Calculations on Ba2Y2Bi2S [I4/mmm] with r²SCAN+rVV10 yield a mean imaginary part of the interband dielectric function from 800 to 2500 nm of 11.
With r²SCAN, we obtain for Ba8Pd2Ag [C2/m] a free-carrier plasma frequency of 1.78 eV, an rms electron group velocity at E_F of 3.08 ×10⁵ m/s, a bulk resistivity × electron mean free path of 50.4 ×10⁻¹⁶ Ω m², a lowest plasma frequency ω_p of 1.74 eV, a highest plasma frequency ω_p in any direction of 1.84 eV and a ρ_0λ along the best axis of 47.3 ×10⁻¹⁶ Ω m².
With r²SCAN, we obtain for Pt14AgSb [Cmmm] a density of states at the Fermi level of 0.91 per eV per atom.
With r²SCAN+rVV10, we obtain for Rb3Sr2PaSe6 [C2/m] a m*_DOS (electrons) of 23 m0, a N_c at room temperature of 2.8e+21 cm^-3, an energy of the next conduction band above the lowest one of 0.16 eV, an effective mass of holes of 2.9 m0, a m*_DOS,h of 6.4 m0 and a N_v at room temperature of 4e+20 cm^-3.
Calculations on Y3Rh4In [R-3m] with r²SCAN (remark: metallic, and in good metals electrons carry most of the heat) yield a ratio of bulk to shear moduli (K/G) of 3.09, a longitudinal acoustic velocity of 4.56 km/s, a speed of sound (transverse waves) of 2.17 km/s, a mean acoustic wave velocity of 2.44 km/s, a Θ_D of 272 K and a minimum lattice thermal conductivity κ_min of 0.70 W m-1 K-1.
With r²SCAN, we obtain for Sr3Ni2As4 [C2/m] an E_f of -0.92 eV/atom.
Calculations on Ag8Zn4In [C2/m] with r²SCAN yield an avg. Bader charge (Ag) of -0.17 e, an avg. Bader charge (Zn) of 0.27 e and an avg. Bader charge (In) of 0.30 e.
Calculations on CuCrHfS4 [Imma] with r²SCAN yield an electric field gradient (EFG) V_zz at copper nuclei of -2.15 ×10²¹ V/m², a quadrupole asymmetry parameter for copper of 0.77, a modulus of the copper nuclear quadrupole coupling e²Qq/h of 11.5 MHz, a highest Cu NQR frequency of 6.27 MHz, an electric field gradient (EFG) V_zz at chromium nuclei of -1.16 ×10²¹ V/m² and a quadrupole asymmetry parameter for chromium of 0.71.
Calculations on CsSmMnBr6 [P312] with r²SCAN+U+rVV10 shifted to the HSE06 gap yield an ordinary refractive index at 589 nm of 1.79 and a refractive index n in the crystallographic c direction at λ = 589 nm of 1.77.
With r²SCAN+U, we obtain for cubic perovskite RbNiF3 a m*_DOS (electrons) of 5.2 m0, a N_c at room temperature of 3e+20 cm^-3, an E(next same-spin CB) − E(lowest CB) of 0.32 eV, an effective mass of holes of 12 m0, a m*_DOS,h of 21 m0 and a N_v at room temperature of 2.5e+21 cm^-3.
Calculations on HfTi2Co4As4 [Pm] with r²SCAN yield a shortest Co–As bond length of 2.30 Å, a shortest Ti–As bond length of 2.54 Å, a shortest Ti–Co bond length of 2.65 Å and a shortest Hf–Co bond length of 2.70 Å.
With r²SCAN, we obtain for Co2Ga3 [P-3m1] an avg. Bader charge (Co) of -0.39 e and an avg. Bader charge (Ga) of 0.26 e.